lithium scandate in R-3m was studied in DFT (PBEsol), where its G_VRH equals 70.00 GPa, its Young's modulus (Voigt–Reuss–Hill average) equals 174.7 GPa, its highest phonon frequency at q = 0 for the cell used in the calculation equals 568.8 cm-1, its Hill-averaged Poisson ratio equals 0.248, its polycrystalline longitudinal sound velocity equals 7.752 km s⁻¹ and its shear sound speed (polycrystalline) equals 4.490 km s⁻¹.